Calculated properties

When Zr2CoSi2 in C2/m is calculated with r2SCAN, the magnetic moment is 0.00 μB per atom.
When GaW4S8 in F-43m is calculated with r2SCAN, the magnetic moment is 0.08 μB per atom.
When Cr2 Cs1 K2 O8 Yb1 in No. 8 is calculated with r²SCAN+U, the magnetic moment is 0.07 μB per atom.
We ran r2SCAN on Cr1 Cu2 Na2 S4 in No. 8 and found that its magnetic moment is 0.27 μB per atom.
We ran r²SCAN+U on In1 O4 W1 in No. 65 and found that its magnetic moment is 0.17 μB per atom.
When Ba2 F11 Mn2 in No. 145 is calculated with r²SCAN+U, the magnetic moment is 0.47 μB per atom.
When Ce1 Cs3 Se6 Y2 in No. 12 is calculated with r²SCAN+rVV10, the magnetic moment is 0.08 μB per atom.
When Ac1 Ca1 Mo2 O8 in No. 82 is calculated with r²SCAN+U, the magnetic moment is 0.08 μB per atom.
We ran r²SCAN+rVV10 on Ac1 Cs1 Mn1 Te3 in No. 11 and found that its magnetic moment is 0.00 μB per atom.
When Bi3Mn4O12(NO3) in P312 is calculated with r²SCAN+U+rVV10, the magnetic moment is 0.00 μB per atom.
When Ag2 Br9 Ce1 K3 in No. 164 is calculated with r²SCAN+rVV10, the magnetic moment is 0.00 μB per atom.
When Co1 Zn3 Zr1 in No. 11 is calculated with r2SCAN, the magnetic moment is 0.00 μB per atom.